At the LAK on r²SCAN geometries level, an O atom (bonded to 1 In, 1 Ga and 1 Zn; 3.28 Å from the defect) at interstitial H (charge +1; as a hydroxyl; nearest metals In at 2.8 Å, In at 2.8 Å, Ga at 2.8 Å, In at 2.9 Å and Ga at 2.9 Å) in low-density a-InGaZnO4 (ρ = 4.75 g/cm³) (remark: such values missed their lab check; a learned potential made the glass) shows a ¹⁷O quadrupolar coupling constant C_Q of 3.57 MHz.